Computed values

With r²SCAN, we obtain for hexagonal MoSi2 in P6222 (C40 structure, uniaxial tension along [0001], all other stress components relaxed) (remark: treated as a metal, though r2SCAN gives it a small gap; past the first instability in r2SCAN) a d(Si–Si) (most elongated Si–Si bond, tensile strain ε = 15%) of 2.827 Å, a d(Si–Si) (most elongated Si–Si bond, tensile strain ε = 17.5%) of 2.875 Å, a d(Si–Si) (most elongated Si–Si bond, tensile strain ε = 20%) of 2.923 Å, a d(Si–Si) (most elongated Si–Si bond, tensile strain ε = 22.5%) of 2.973 Å, a d(Si–Si) (most elongated Si–Si bond, tensile strain ε = 25%) of 3.022 Å and a d(Si–Si) (most elongated Si–Si bond, tensile strain ε = 27.5%) of 3.072 Å.